DFT results

## Cu2Te (Fm-3m)
GGA-PBE results
computed band gap: 0.00 eV
measured: Cu2Te (phase not stated): optical gap = 1.04 eV (approximate value, optical)

## ordered Sc0.5Al0.5N (P3m1)
HSE06 results
computed band gap: 4.37 eV

## Au5 Ir5 Na1 Y1 (Cmm2)
GGA-PBEsol results
computed band gap: 0.00 eV

## bismuth antimonide (BiSb) (Fm-3m)
GGA-PBEsol results
computed band gap: 0.00 eV